Simulation summary

RhCu₈ (I4/mmm) by DFT-PBEsol -> magnetic moment per atom 0.00 Bohr magnetons per atom